Computed values

- hydrogen-doped rutile GeO$_2$ (P42/mnm), 2.08% O-site substitution, 1.5×10²¹ cm⁻³, periodic array of neutral dopants, at the undoped r2SCAN lattice, no spin-orbit coupling: HSE06 on r²SCAN geometries (remark: this method missed its lab check) rise of the absorption edge (undoped host with as many electrons in rigid bands) 1.543 eV, optical effective mass (undoped host with as many electrons in rigid bands) 0.471 m_e, unscreened plasma energy (undoped host with as many electrons in rigid bands) 2.09 eV
- bulk Ge (Fd-3m) containing Be_Ge defects at a site fraction of 0.781% (3.4×10²⁰ cm⁻³), periodic array of neutral dopants, at the undoped r2SCAN lattice, no spin-orbit coupling, conduction band edge taken at L: LAK on r²SCAN geometries (remark: the same calculation in HSE06 missed its lab check) rise of the absorption edge (undoped host with as many holes in rigid bands) 0.589 eV, optical effective mass (undoped host with as many holes in rigid bands) 0.296 m_e, unscreened plasma energy (undoped host with as many holes in rigid bands) 1.78 eV
- cubic ZnS (F-43m) doped with Cl on 3.12% of the S sites (8.0×10²⁰ cm⁻³), periodic array of neutral dopants, at the undoped r2SCAN lattice, no spin-orbit coupling: TASK on r²SCAN geometries (remark: the same calculation in HSE06 missed its lab check; the sampled k-points may miss some valleys) rise of the absorption edge (undoped host with as many electrons in jellium) 0.941 eV, optical effective mass (undoped host with as many electrons in jellium) 0.483 m_e, unscreened plasma energy (undoped host with as many electrons in jellium) 1.51 eV
- GaAlAs2 (P-4m2) with Be on 12.5% of the Ga sites (1.4×10²¹ cm⁻³), ordered alloy, periodic array of neutral dopants, at the undoped r2SCAN lattice, no spin-orbit coupling: HSE06 on r²SCAN geometries (remark: this method missed its lab check) rise of the absorption edge 0.415 eV, optical effective mass of the holes 0.497 m_e, unscreened plasma energy 1.95 eV
- ZnO in the P63mc structure containing 5.9×10²⁰ titanium impurities per cubic centimeter on 1.39% of the zinc lattice positions, periodic array of neutral dopants, at the undoped r2SCAN lattice, no spin-orbit coupling: LAK on r²SCAN geometries (remark: the same calculation in HSE06 missed its lab check) rise of the absorption edge (undoped host with as many electrons in rigid bands) 1.319 eV, optical effective mass (undoped host with as many electrons in rigid bands) 0.469 m_e, unscreened plasma energy (undoped host with as many electrons in rigid bands) 1.86 eV
- InAs (F-43m) with Ca replacing 1.56% of the In atoms (2.8×10²⁰ cm⁻³), periodic array of neutral dopants, at the undoped r2SCAN+rVV10 lattice, no spin-orbit coupling: LAK on r²SCAN geometries (remark: the same calculation in HSE06 missed its lab check) rise of the absorption edge (undoped host with as many holes in rigid bands) 0.239 eV, optical effective mass (undoped host with as many holes in rigid bands) 0.482 m_e, unscreened plasma energy (undoped host with as many holes in rigid bands) 0.891 eV
- GaAlAs$_2$ (P-4m2) at a substitutional Si doping level of 1.4×10²¹/cm³ (12.5% of Ga positions), ordered alloy, periodic array of neutral dopants, at the undoped r2SCAN lattice, no spin-orbit coupling: r2SCAN (remark: the same calculation in HSE06 missed its lab check) rise of the absorption edge (undoped host with as many electrons in rigid bands) 0.504 eV, optical effective mass (undoped host with as many electrons in rigid bands) 0.366 m_e, unscreened plasma energy (undoped host with as many electrons in rigid bands) 2.27 eV
- Ge_Zn-doped Zn$_2$SnO$_4$ (P$_{4122}$) at 3.12% Zn-site occupancy, 7.7×10²⁰ cm⁻³, periodic array of neutral dopants, site beside 6 O, at the undoped r2SCAN lattice, site symmetry 2, no spin-orbit coupling: TASK on r²SCAN geometries (remark: the same calculation in HSE06 missed its lab check; another form is close in energy, and other methods may prefer it) rise of the absorption edge (undoped host with as many electrons in rigid bands) 1.284 eV, optical effective mass (undoped host with as many electrons in rigid bands) 0.487 m_e, unscreened plasma energy (undoped host with as many electrons in rigid bands) 2.09 eV
- InSb (F-43m) with Si replacing 3.12% of the Sb atoms (4.5×10²⁰ cm⁻³), periodic array of neutral dopants, at the undoped r2SCAN+rVV10 lattice, no spin-orbit coupling: HSE06 on r²SCAN geometries (remark: this method missed its lab check) rise of the absorption edge 0.385 eV, optical effective mass of the holes 0.370 m_e, unscreened plasma energy 1.30 eV